Computed values

Task: estimate the r2SCAN meta-GGA result for CsTa14W2Si16N40 in C2.
Answer: flatness of the equilibrium crystal shape 18.81 and fractional area of the dominant set of symmetry-equivalent faces on the Wulff polyhedron 92 %

Q: What does r2SCAN meta-GGA give for Ba2Ti2Si3O12 in P213?
A: The flatness of the equilibrium crystal shape is 1, the Wulff shape elongation is 1 and the Wadell sphericity of the Wulff polyhedron is 0.95.

Q: What does r2SCAN meta-GGA give for GaSc₂ZnCuO₆ in R3m, rhombohedral?
A: The flatness of the equilibrium crystal shape is 1.

Q: What does r2SCAN meta-GGA give for Ga₄Hf₂Mg₂Sc₅B₁₆ in R-3m, rhombohedral?
A: The flatness of the equilibrium crystal shape is 2.96, the fractional area of the dominant set of symmetry-equivalent faces on the Wulff polyhedron is 60 %, the Wulff-averaged surface energy is 1.45 J/m² and the formation energy E_f of 5 nm NPs is -0.540 eV per atom.

Q: What does r2SCAN+rVV10 give for ordered GeTe₀.₂₅Se₀.₇₅ in Pmn2₁, orthorhombic?
A: The flatness of the equilibrium crystal shape is 1, the fractional area of the dominant set of symmetry-equivalent faces on the Wulff polyhedron is 24 % and the Wulff-averaged surface energy is 0.35 J/m².

Task: estimate the r2SCAN meta-GGA result for Pb₂Nb₄Ta₁₉ in P4/mmm, tetragonal.
Answer: flatness of the equilibrium crystal shape 5.38, fractional area of the dominant set of symmetry-equivalent faces on the Wulff polyhedron 75 %, Wulff-averaged surface energy 0.85 J/m², formation energy E_f of 5 nm NPs 0.234 eV per atom and Wadell sphericity of the Wulff polyhedron 0.59

Q: What does r2SCAN+rVV10 give for wurtzite CdS in P63mc?
A: The flatness of the equilibrium crystal shape is 1, the fractional area of the dominant set of symmetry-equivalent faces on the Wulff polyhedron is 34 %, the Wulff-averaged surface energy is 0.61 J/m² and the formation energy E_f of 5 nm NPs is -0.660 eV per atom.

Q: What does DFT (PBEsol) give for Nb₂Sr₂O₇ in Fd-3m, cubic (remark: with most of the surface rearranged)?
A: The flatness of the equilibrium crystal shape is 1, the Wulff shape elongation is 1 and the Wadell sphericity of the Wulff polyhedron is 0.95.

Task: estimate the r2SCAN meta-GGA result for Ta₈CsB₂Te₈ in P422, tetragonal.
Answer: flatness of the equilibrium crystal shape 1

Task: estimate the r2SCAN meta-GGA result for V₈Mg₂Li₅NaB₁₈F₂ in P3m1, trigonal (remark: with most of the surface rearranged).
Answer: flatness of the equilibrium crystal shape 8.39, fractional area of the dominant set of symmetry-equivalent faces on the Wulff polyhedron 80 % and Wulff-averaged surface energy 0.62 J/m²

Task: estimate the r2SCAN meta-GGA result for Bi₂Ca₅SrBaSiO₆ in Amm2, orthorhombic.
Answer: flatness of the equilibrium crystal shape 2.28, fractional area of the dominant set of symmetry-equivalent faces on the Wulff polyhedron 53 % and Wulff-averaged surface energy 0.56 J/m²

Q: What does r2SCAN meta-GGA give for PbW₁₂V in I4/mmm, tetragonal?
A: The flatness of the equilibrium crystal shape is 15.13, the fractional area of the dominant set of symmetry-equivalent faces on the Wulff polyhedron is 89 %, the Wulff-averaged surface energy is 0.51 J/m² and the Wadell sphericity of the Wulff polyhedron is 0.35.